Q: What does r²SCAN+rVV10 give for ordered InAs0.5P0.5 in P-4m2, tetragonal?
A: The root mean square atomic displacement (In, ∥ c, 298 K) is 0.107 Å, the rms thermal displacement of In atoms normal to the c axis at 298 K is 0.106 Å, the root mean square atomic displacement (As, ∥ c, 298 K) is 0.098 Å, the rms thermal displacement of As atoms normal to the c axis at 298 K is 0.100 Å, the root mean square atomic displacement (P, ∥ c, 298 K) is 0.100 Å and the rms thermal displacement of P atoms normal to the c axis at 298 K is 0.098 Å.

Q: What does r2SCAN give for AgCrSe2 in R3m, rhombohedral?
A: The root mean square atomic displacement (Ag, ∥ c, 298 K) is 0.096 Å, the rms thermal displacement of Ag atoms normal to the c axis at 298 K is 0.356 Å, the root mean square atomic displacement (Cr, ∥ c, 298 K) is 0.095 Å, the rms thermal displacement of Cr atoms normal to the c axis at 298 K is 0.088 Å, the root mean square atomic displacement (Se, ∥ c, 298 K) is 0.099 Å and the rms thermal displacement of Se atoms normal to the c axis at 298 K is 0.094 Å.